DFT results

Compound	Space group	Method	Volume [Å3/atom]
Al1 Nb3 Ni2 Ru6	Immm	DFT-PBEsol	13.9